Simulation summary

Q: What does r2SCAN+rVV10 give for a freestanding ZrO2 membrane with (001) faces and 6 cation layers, derived from the polar oIII polymorph (Pca2_1) (polar axis along c, 1×2 supercell (53 Å²) with 2 OH⁻ adsorbed on the positive surface and 2 H⁺ on the negative, 1 Ti substituting for Zr in the positive surface's outermost cation layer) (remark: not checked against measurements; sensitive to the arrangement of H; the k-mesh can miss a band edge)?
A: The ionisation energy of the positively polarised face is 6.74 eV, the IP on the negative side of the polarization is 5.91 eV, the P+ surface electron affinity is 3.10 eV, the electron affinity χ of the negatively poled surface is 2.28 eV and the calculated band gap (counting any surface states) is 3.64 eV.

Task: estimate the LDA result for cubic (B1) GaN with 4.17% cation-site Zn and 4.17% anion-site O substitution (0 GPa, Ga46Zn2N46O2 quasirandom supercell, single configuration) (remark: the same calculation in r2SCAN+rVV10 missed its lab check).
Answer: total energy relative to the wurtzite structure 839.1 meV per formula unit

Task: estimate the rev-vdW-DF2 result for the reaction CH3C(CH2)(CH3)N* → CH3C(CH2)CH3* + N* on Mo(111) (remark: this method missed its lab check).
Answer: activation energy (Ea) relative to the adsorbed reactant state 0.42 eV

Q: What does r2SCAN+rVV10 give for Ir substitutional at the W site of freestanding single-layer 2H-WS2 (remark: a lower bound, as the guest's own compounds aren't counted; not checked against measurements)?
A: The E^f(q = 0) at the W-rich limit, Ir chemical potential set by bulk fcc Ir is 4.21 eV and the E^f(q = 0) at the S-rich limit, Ir chemical potential set by bulk fcc Ir is 1.66 eV.

Task: estimate the harmonic transition-state theory on optB88-vdW//rev-vdW-DF2 result for the formation of CH* and an adsorbed nitrogen atom from HCN* on nitrogen-terminated ε-TaN(10-11) (remark: the same calculation in rev-vdW-DF2 missed its lab check on barriers; the barrier may be too low, as DFT didn't follow the whole path).
Answer: log10 of the forward rate coefficient in s⁻¹ at 200 °C -7.6, log10 of the forward rate coefficient in s⁻¹ at 300 °C -3.9, log10 of the forward rate coefficient in s⁻¹ at 400 °C -1.3, log₁₀(k_−1/s⁻¹), reverse step, per site with θ = 1 for each reacting adsorbate, T = 300 °C -9.4 and log10 of the reaction probability per incident gas molecule at 300 °C 0.0

Q: What does r2SCAN+rVV10 give for GaMe3 adsorbed on hydroxylated bixbyite In2O3(111), with 3.4 bridging OH per nm² (coverage 0.56 per nm², intact) (remark: at best metastable, as a reacted form is lower in r2SCAN+rVV10)?
A: The minimum Ga-O distance between adsorbate Ga and surface O is 2.04 Å and the largest change in d(Ga–C) from the free to the adsorbed molecule is 0.059 Å.

Task: estimate the r2SCAN+rVV10 result for a free-standing rutile (P42/mnm) TiO2(101) slab with 10 cation layers (nothing adsorbed on either face) (remark: not checked against measurements).
Answer: mean cation–anion bond length in cation layer 1 (numbered from the surface, average of the two faces) 1.877 Å, mean cation–anion bond length in cation layer 2 (numbered from the surface, average of the two faces) 1.944 Å, mean cation–anion bond length in cation layer 3 (numbered from the surface, average of the two faces) 1.953 Å, mean cation–anion bond length in cation layer 4 (numbered from the surface, average of the two faces) 1.952 Å and mean cation–anion bond length in cation layer 5 (numbered from the surface, average of the two faces) 1.954 Å

Task: estimate the r2SCAN result for a Zn atom (bonded to 4 O; 2.65 Å from the defect) at an O vacancy holding one H (charge +1; as H on metal; the missing O was bonded to 1 Ga and 3 Zn; nearest metals Zn at 1.7 Å, Zn at 1.8 Å, Zn at 2.6 Å, Ga at 3.2 Å and Ga at 3.2 Å) in amorphous Ga-Zn oxide (Ga:Zn = 1:1) (remark: such values missed their lab check; a learned potential made the glass; includes a lasting rearrangement of the glass).
Answer: QCC C_Q for Zn-67 28.5 MHz and ηQ 0.73

Q: What does r2SCAN give for a Zn atom (bonded to 3 O; to 4 O without the defect; 2.53 Å from the defect) at an O vacancy (charge 0; the missing O was bonded to 1 In, 1 Ga and 2 Zn; nearest metals Ga at 1.8 Å, In at 2.3 Å, Zn at 2.5 Å, Zn at 2.5 Å and Zn at 3.2 Å) in amorphous InGaZnO4 (remark: such values missed their lab check; a learned potential made the glass)?
A: The QCC C_Q for Zn-67 is 49.7 MHz and the ηQ is 0.28.

Task: estimate the r2SCAN with HSE06 band edges result for a substitutional tin impurity at the magnesium site in tetragonal magnesium fluoride (remark: an unsure finite-size correction; a charge may not be stable; the host's gap may be too narrow).
Answer: transition level ε(2+/+) measured from the VBM 4.26 eV and transition level ε(2+/+) measured down from the CBM 5.21 eV

Task: estimate the scalar-relativistic r2SCAN result for an isolated neutral Br–Ba atom pair (lowest electronic state found, positive when Ba carries the partial positive charge).
Answer: permanent dipole moment (PDM) at R = 1.3 Å 1.18 D, permanent dipole moment (PDM) at R = 1.4 Å 1.09 D, permanent dipole moment (PDM) at R = 1.5 Å -0.01 D, permanent dipole moment (PDM) at R = 1.6 Å -1.39 D, permanent dipole moment (PDM) at R = 1.8 Å 0.26 D and permanent dipole moment (PDM) at R = 2 Å 1.50 D

Task: estimate the ωB97M-V without VV10//ωB97X-D3(BJ) result for gaseous SbClBr (name: bromochloroantimony) (remark: not checked against measurements).
Answer: rotationally averaged electronic polarisability in the static limit 11.6 Å3

Q: What does DD-RSH-CAM give for a substitutional palladium impurity at the hafnium site in monoclinic hafnium dioxide?
A: The Pd–O nearest-neighbour bond length for charge -3 is 2.09 Å, the Δr(Pd) from the lattice site, q = -3 is 0.70 Å, the Pd–O nearest-neighbour bond length for charge -4 is 1.95 Å and the Δr(Pd) from the lattice site, q = -4 is 1.25 Å.

Q: What does LAK on r2SCAN geometries give for an O atom (bonded to 1 In and 2 Ga; 3.39 Å from the defect) at interstitial H (charge +1; as a hydroxyl; nearest metals Ga at 2.4 Å, Ga at 2.5 Å, Ga at 2.6 Å, Ga at 2.6 Å and In at 2.7 Å) in amorphous indium gallium zinc oxide with an atomic ratio of In:Ga:Zn = 1:4:1 (remark: such values missed their lab check; a learned potential made the glass; the sign means little, as η is near 1)?
A: The ¹⁷O QCC (C_Q) is 4.04 MHz.

Q: What does r2SCAN+rVV10 give for the reaction Si-Si + H2O → Si-OH + H-Si of one molecule with one Si-Si bond in a-Si:H with 10 at.% H (H12Si108 model) (at one 2.45 Å bond picked for a low transition state, with the attacked Si bonded to 1 H and 3 Si, and the leaving Si to 4 Si at angles of 109°, 119° and 122° to the bond, before the molecule comes) (remark: a learned potential made the glass)?
A: The Bader charge on the attacked Si atom is 0.44 e and the AIM charge on the departing silicon atom is 0.04 e.

Q: What does HSE06 give for self-trapped holes (a peroxide at charge +2) in amorphous In-Ga-Zn oxide (In:Ga:Zn = 10:1:1) (on atoms within a few Å of an O site at the top of the valence band, originally bonded to Zn at 1.91 Å, In at 2.09 Å, In at 2.11 Å) (remark: a learned potential made the glass; not checked against measurements, and a related check on crystals missed; a single hole may be bound too weakly; one site in one model; a lower form of another sort isn't counted)?
A: The effective U of the defect is -0.81 eV.

Task: estimate the rev-vdW-DF2//r2SCAN+rVV10 result for the reaction C2H5S* → C2H4 + SH* at a full inhibitor layer of ethanethiol (bound by EtSH → C2H5S* + ½ H2; 6.3 per nm²) on bare Ru(0001) (1.57 nm² cell) (remark: r2SCAN+rVV10 missed its lab check on layers' densities and losses; a higher saddle may lie on the way; the path was followed in a higher electronic state; the saddle covers only part of the step).
Answer: activation energy 1.58 eV

Q: What does r2SCAN ΔSCF on r2SCAN+rVV10 geometries give for a C atom (bonded to H and 2 C, and to Si of the surface; one of 4 alike) of intact adsorbed benzene on clean (100) surface of silicon with p(2×2) ordering of buckled dimers (θ = 0.85 nm⁻²) (remark: not checked against measurements)?
A: The core-level C 1s binding-energy shift (relative to C bonded to H and 2 C in gaseous C6H6) is -1.04 eV, the initial-state part of the C 1s shift (relative to C bonded to H and 2 C in gaseous C6H6) is 1.18 eV and the final-state (screening) part of the C 1s shift (relative to C bonded to H and 2 C in gaseous C6H6) is -2.22 eV.

Q: What does transition-state theory on optB88-vdW//r2SCAN+rVV10 give for trihydrido(trimethylamine)aluminium adsorbed on clean Cu(111) (at a gas pressure of 10 Pa, in a 0.88 nm² simulation cell) (remark: not checked against measurements)?
A: The common logarithm of the fraction of sites occupied by the intact molecule at equilibrium at 250 °C, disregarding reactions is -0.2.

Q: What does rev-vdW-DF2 give for CpH adsorbed on Si-terminated TaSi2(10-12) (remark: this method missed its lab check)?
A: The adsorption energy, with more negative values meaning stronger binding is -1.30 eV and the E_form using CH4 gas and H2 gas as references is 4.70 eV.

Q: What does ωB97X-D3(BJ) give for the gas-phase ligand exchange TiF4 + AlH3 → TiHF3 + AlH2F?
A: The new Ti–H bond length in the first product is 1.67 Å, the Ti-H Mayer BO (bond formed, product 1) is 0.97, the Ti Hirshfeld charge (first product) is 0.75 e, the d(Al–F) of the new bond in the second product is 1.66 Å, the Mayer bond order of the second product's new aluminum–fluorine bond is 1.08 and the q_Hirshfeld(Al) in product 2 is 0.61 e.

Q: What does HSE06 give for a substitutional aluminum impurity at the silicon site in zirconium orthosilicate (I4_1/amd) (remark: a further charge may be stable; not checked against measurements)?
A: The maximum stable charge state is 0.00 e and the lower end of the stable charge-state range is -1 e.

Q: What does r2SCAN+rVV10 give for the reaction Si-O + NH3 → Si-NH2 + H-O of one molecule with one Si-O bond in borophosphosilicate glass with three B and two P to 14 Si (modelled as Si28B6P4O75) (mean over 3 typical bonds) (remark: this method missed its lab check on reaction energies; the glass is a bond-switching model)?
A: The reaction energy ΔE referenced to the isolated molecule and the bare glass, negative if favorable is 0.75 eV.

Q: What does ωB97M-V//ωB97X-D3(BJ) give for the gas-phase dissociative electron attachment e⁻ + GeFCl2 → GeFCl + Cl⁻ (remark: not checked against measurements)?
A: The thermodynamic threshold energy at 0 K is -1.84 eV.